Computed values

With r2SCAN, we obtain for Fr3Na(O2)4 (No. 121) an effective mass of conduction electrons within the a–b plane of 13 mₑ and an electron effective mass along the c axis of 13 mₑ.
Calculations on Rb3Ce3NpS8 (No. 166) with r²SCAN+rVV10 yield an effective mass of conduction electrons within the a–b plane of 5.3 mₑ.
With r2SCAN, we obtain for Ba3ScIrO6 (No. 167) an effective mass of conduction electrons within the a–b plane of 10 mₑ and an electron effective mass along the c axis of 0.58 mₑ.
Calculations on GdWO4Cl (C2/m) with r2SCAN yield an electron effective mass m_e* at 10° from a of 1.3 mₑ, an effective electron mass in the b direction of 1.6 mₑ and an electron m* at 10° relative to the a–b plane normal of 2.1 mₑ.